Q: What does DFT-PBEsol give for the band of the Hf-O stretch of O bonded to C and Hf (mixed with the O-C stretch of CH3 bonded to O; 2 modes per cell) at the reacting site before the step O-Hf(OMe)3* → O-HfH(OMe)2* + H2C=O (earlier: Hf(OMe)4 monomer binds at O-H and loses OMe as MeOH) on low-cristobalite SiO2(101) (single-silanol coverage: 4.9 nm⁻²) (1.6 nm² cell)?
A: The mean length of the stretching bonds is 1.958 Å.